Calculated properties

formula; system; method; d(Ir–C) in the adsorbate [Å]
Ir(acac)(CO)* on the Ir(100) surface; acac: acetylacetonate; rev-vdW-DF2; 1.85